DFT results

[GGA-PBEsol] hollandite RbRu4O8, under biaxial strain of +3.6% in the (001) plane, other dimensions fixed: density of states within about 0.4 eV of the Fermi level = 0.709 states/eV per atom, energy relative to the unstrained cell = 22.98 meV/atom, mean in-plane stress, positive in tension = 8.672 GPa
[GGA-PBEsol] Cd3 S3 Se1 Zn1 in R3m: electron effective mass = 0.11 electron masses